First-principles data

At the GGA-PBE level, the (100) surface of K4NaCl5 in C2/m (12.8 Å film) shows an ionization energy of 4.8 eV. According to PBE0@PBE, an Al2GaPAs2(11-20) slab in P3m1 (5.9 Å thick) has an ionization energy of 6.1 eV. At the r2SCAN+D4 level, an ultrathin sheet of brucite MgH2O2 in P-3m1 (1 ML) shows an ionization energy of 4.8 eV. At the GGA-PBE level, a Na3As-type Na3Sb(0001) slab (14.3 Å thick) shows an ionization energy of 2.8 eV. Experiment gives Na3Sb (P63/mmc) an ionisation energy of 3.1 eV (film, photoelectric threshold energy, photoemission threshold). According to GGA-PBEsol, an Al3P2As(11-20) slab in P3m1 (9.8 Å thick) has an ionization energy of 5.6 eV. According to RPBE, an ultrathin sheet of Mo2TeS3 has an ionization energy of 5.3 eV. At the r2SCAN+D4 level, an ultrathin sheet of Bi2Te3 in R-3m (2-layer slab) shows an ionization energy of 5.1 eV. Experimentally, Bi2Te3 (R-3m) has an ionisation energy of 5.3 eV (photoemission threshold). At the HSE06@PBE level, a (110)-oriented slab of ZnSe (thickness ~10 Å, S replacing the outermost Se atoms) shows an ionization energy of 6.4 eV. At the DFT-LDA level, a sheet of WMoO6 in Pmc21 (2 layers) (remark: doubtful) shows an ionization energy of 9.1 eV. According to GGA-PBE, a ZnCdMg2O4(010) slab in Cm (6.7 Å thick) has an ionization energy of 5.7 eV. According to GGA-PBEsol, a (110) film of AlAs (about 14 Å thick, with Sb for the outermost As) has an ionization energy of 4.7 eV. According to GGA-PBEsol, a GaLiS2(11-20) slab in P3m1 (3.8 Å thick) has an ionization energy of 6.6 eV. At the GGA-PBEsol level, a sheet of Hf2Pt2Se7S (remark: doubtful) shows an ionization energy of 5.3 eV. According to HSE06@PBE, a NaSbSeTe(11-20) slab in R3m (6.3 Å thick) has an ionization energy of 4.9 eV. According to rev-vdW-DF2, an ultrathin sheet of 1T-HfS2 in P-3m1 (3-layer slab) has an ionization energy of 6.5 eV. At the DFT-LDA level, the (001) surface of HfZr3O8 in Immm (10.4 Å film) shows an ionization energy of 7.3 eV. According to GGA-PBEsol, a perovskite MgNaF3(001) slab in Pnma (10.7 Å thick) has an ionization energy of 8.0 eV. At the r2SCAN+D4 level, an ultrathin sheet of Cu2SO4 in Fddd (2-layer slab) shows an ionization energy of 5.2 eV. At the HSE06@PBE level, an ultrathin sheet of Bi5SbTe9 in Cm (1 ML) shows an ionization energy of 5.5 eV. At the PBEsol+D3 level, a GaInP2(11-20) slab in P3m1 (8.0 Å thick) shows an ionization energy of 5.5 eV. At the GGA-PBE level, a NbTaO5(010) slab in P21/m (5.8 Å thick) shows an ionization energy of 6.2 eV. According to GGA-PBE, vanadium incorporated on the Cr sublattice in a sheet of GeCrTe3 (doped with 25% vanadium) has an ionization energy of 5.0 eV. According to GGA-PBE, the (101) surface of rutile GeO2 in P42/mnm (9.7 Å film) has an ionization energy of 7.4 eV. According to GGA-PBEsol, an InBr(010) slab in Cmcm (18.1 Å thick) has an ionization energy of 4.3 eV. According to GGA-PBEsol, an ultrathin sheet of MoWTe4 in Pmma (2-layer slab) has an ionization energy of 4.8 eV. According to GGA-PBE, an ultrathin sheet of Sn3S2Se4 in R3 (2-layer slab) (remark: doubtful) has an ionization energy of 6.2 eV. At the revPBE level, an Al2GaLi3O6(100) slab in C2/m (8.7 Å thick) shows an ionization energy of 4.9 eV. At the HSE06@PBE level, an ultrathin sheet of BiSbSeTe2 in P21/m (1 ML) shows an ionization energy of 5.5 eV. At the GGA-PBEsol level, a wurtzite MgO(10-10) slab in P63mc (8.6 Å thick) shows an ionization energy of 5.5 eV. Measurements on MgO (Fm-3m) find an ionisation energy of 6.7 eV (MIES). According to HSEsol, a sheet of AuI in P42/ncm (3 layers) has an ionization energy of 5.5 eV. At the PBE0@PBE level, an AlGaInAs3(010) slab in Imm2 (10.3 Å thick) shows an ionization energy of 5.7 eV. At the HSE03 level, a (110)-oriented slab of ZnCuO2 (thickness ≈ 8 Å, indexed as {110} in the underlying tetragonal cell, Mg substituted for the outermost Cu) shows an ionization energy of 5.8 eV.